HSE06 on r2SCAN+rVV10 geometries run on antipolar o-ZrO₂ (Pbca) with uncompensated V_O on 6.25% of O sites, stress-free, Zr32O60 cell (remark: not checked against measurements) finished: energy relative to the polar Pca21 phase = -13.3 meV per formula unit